First-principles data

gas-phase reaction NiI2 + SiH4 → NiHI + SiH3I by PBE0-D3(BJ) (remark: not checked against measurements; the saddle lies below the separated products; oxidative addition wasn't searched) -> Δ‡H (one step, 298 K, from separated reactants) 56.2 kJ mol⁻¹, entropy change from separated reactants to the transition state of one step (298 K, 1 bar) -111 J/(mol K)
vapor-phase conversion of MoO2Br2 and AlH3 into MoH(O)2Br and AlH2Br by exchange of ligands by ωB97M-V//ωB97X-D3(BJ) (remark: not checked against measurements; the saddle lies below the separated products) -> ΔH‡(298 K) relative to separated reactants on the singlet surface -75.7 kJ mol⁻¹